{"formula": "Mg2Zn2S3Se", "sg": "P3m1", "case": "-0.8% biaxial strain in the (0001) plane", "xc": "HSE06 hybrid DFT", "calculated band gap [eV]": 3.06}
{"formula": "Ag2In2Si", "sg": "Cm", "xc": "DFT-LDA", "remark": "doubtful: it includes the strain energy of another functional's geometry", "formation energy [eV per atom]": 0.18}
{"formula": "Sn3ReS8", "sg": "P-6m2", "case": "on the lattice of Mo3ReS8", "xc": "DFT-LDA", "magnetic moment [μB per atom]": 0.00}
{"formula": "barium aluminum tantalate", "sg": "P4/mmm", "case": "on the lattice of Sr2AlTaO6", "xc": "DFT (PBEsol)", "remark": "doubtful", "electron effective mass [electron masses]": 0.40}
{"formula": "CdZnSn2Sb4", "sg": "Aem2", "xc": "DFT-LDA", "remark": "doubtful: it includes the strain energy of another functional's geometry", "energy relative to the I-4 order [meV/atom]": 17.87}
{"formula": "K3Cu3As2", "sg": "R-3m", "case": "+3% biaxial strain in the (0001) plane, other dimensions held", "xc": "DFT (PBE)", "hole mass (harmonic mean over directions) [m_e]": 0.869, "energy relative to the unstrained cell [meV/atom]": 6.057, "mean in-plane stress, positive in tension [GPa]": 1.270}
{"formula": "cubic PbTiO3", "sg": "Pm-3m", "xc": "GW (G0W0 from PBE)", "calculated band gap [eV]": 3.04}
{"formula": "LiSbTa2N4", "sg": "I-4m2", "xc": "PET-MAD-S 1.6 (machine-learned potential)", "volume [Å³ per atom]": 10.9}
{"formula": "spinel MgTi2O4", "case": "-2.4% biaxial strain in the (001) plane", "xc": "DFT (PBE)", "density of states within about 0.4 eV of the Fermi level [states/eV per atom]": 0.566, "energy relative to the unstrained cell [meV/atom]": 7.749, "mean in-plane stress, positive in tension [GPa]": -4.894}
{"formula": "Mg2Al5", "sg": "I4/mmm", "case": "+2.4% uniaxial strain along [110]", "xc": "WC", "density of states within about 0.2 eV of the Fermi level [states/eV per atom]": 0.387}
{"formula": "Nb3MoS5Se3", "sg": "Pm", "xc": "PBE+D3(BJ)", "remark": "doubtful", "density of states within about 0.4 eV of the Fermi level [states/eV per atom]": 0.615}
{"formula": "Sc5In2N7", "sg": "I4/mmm", "case": "-1.5% uniaxial strain along [001]", "xc": "DFT (PBE)", "energy relative to the unstrained cell [meV/atom]": 2.337, "uniaxial stress, positive in tension [GPa]": -4.106}
{"formula": "NaHgP", "sg": "P4/nmm", "xc": "MACE-MPA-0 (machine-learned potential)", "remark": "without LO-TO splitting", "highest zone-center phonon [cm⁻¹]": 238}
{"formula": "W3GeSi5", "sg": "Fmm2", "case": "at 7.5 GPa", "xc": "DFT (PBE)", "calculated band gap [eV]": 0.00}
{"formula": "IrRuCo2", "sg": "P4/mmm", "case": "on the lattice of TaRuCo2", "xc": "LDA (VWN)", "density of states within about 0.2 eV of the Fermi level [states/eV per atom]": 1.421, "mean Fermi velocity [10⁵ m/s]": 3.603, "spin polarisation near the Fermi level [%]": -2.67, "largest spin moment on one atom [μB]": 0.889}
{"formula": "modified-fluorite ruthenium(IV) oxide", "xc": "r2SCAN meta-GGA", "density of states within about 0.4 eV of the Fermi level [states/eV per atom]": 0.451}
{"formula": "wurtzite magnesium telluride", "sg": "P6_3mc", "case": "-1.5% biaxial strain in the (0001) plane", "xc": "DFT (PBEsol)", "remark": "without LO-TO splitting", "highest zone-center phonon [cm⁻¹]": 270}
{"formula": "ordered Hf0.25Ti0.75O2", "sg": "Pm", "case": "+1% biaxial strain in the (001) plane", "xc": "SCAN", "calculated band gap [eV]": 3.27}
{"formula": "Ta3VSe10", "sg": "Cm", "xc": "rSCAN", "density of states within about 0.4 eV of the Fermi level [states/eV per atom]": 0.460}
{"formula": "Eu2Ni12SiP6", "sg": "P-6", "xc": "PBE+U", "lattice constant a [Å]": 9.143, "lattice constant c [Å]": 3.708}
{"formula": "MgZnSi2O6", "sg": "C2/c", "case": "+1.5% shear strain between [100] and [010]", "xc": "r2SCAN meta-GGA", "remark": "doubtful: the cell may not be fully relaxed", "calculated smallest direct gap [eV]": 4.859}
{"formula": "InScNiO4", "sg": "I4mm", "xc": "DFT (PBEsol)", "formation energy [eV per atom]": -1.71}
{"formula": "WTi3Si4", "sg": "Pmm2", "case": "-1% biaxial strain in the (001) plane", "xc": "PET-MAD-S 1.6 (machine-learned potential)", "volume [Å³ per atom]": 14.6}
{"formula": "GeSiN2O", "sg": "Cc", "xc": "DFT (PBE)", "volume [Å³ per atom]": 13.2}
{"formula": "WMoSe2Te2", "sg": "P3m1", "xc": "PBE+D3(BJ)", "remark": "doubtful", "mean electronic relative permittivity": 15.84, "long-wavelength refractive index (mean over directions)": 3.980}
{"formula": "K4CuNiF8", "sg": "P4/mmm", "xc": "PBE+U", "magnetic moment [μB per atom]": 0.21}
{"formula": "Au2Cu2In3Sn", "sg": "Pmm2", "xc": "PET-OMat-S (machine-learned potential)", "volume [Å³ per atom]": 20.3}
{"formula": "Bi2RuFeO6", "sg": "R3", "case": "-1.6% uniaxial strain along [0001]", "xc": "DFT (PBEsol)", "magnetic moment [μB per atom]": 0.39}
{"formula": "zinc-blende SiGe", "sg": "F-43m", "xc": "revPBE", "calculated smallest direct gap [eV]": 1.292}
{"formula": "PtPd2NiSi4", "sg": "Pm", "xc": "LAK", "remark": "doubtful: it includes the strain energy of another functional's geometry", "formation energy [eV per atom]": -0.38}
{"formula": "GaAl2BSb4", "sg": "Pmm2", "xc": "HSE06 hybrid DFT", "calculated band gap [eV]": 0.78}
{"formula": "LaYN2", "sg": "P4/mmm", "xc": "DFT (PBE)", "remark": "doubtful", "density of states within about 0.2 eV of the Fermi level [states/eV per atom]": 0.063}